First-principles data

CsK5F6 (C2/m) was studied in DFT-r2SCAN, where its 5p-projected electron count per Cs site in the occupied bands equals 5.9, its centre of gravity of the occupied Cs 5p states with respect to the top of the valence band equals -5.01 eV, its 3p-projected electron count per K site in the occupied bands equals 6.0, its centre of gravity of the occupied K 3p states with respect to the top of the valence band equals -9.97 eV, its 2p-projected electron count per F site in the occupied bands equals 5.8 and its centre of gravity of the occupied F 2p states with respect to the top of the valence band equals -0.42 eV.